Benchmark for Sc4Zr3O12 (R-3)

Lattice constant a
- lab: 9.37 Å (X-ray diffraction)
- calculated, DFT-PBE: 5.388 Å

Lattice constant c
- lab: 8.71 Å (X-ray diffraction)
- calculated, DFT-PBE: 27.79 Å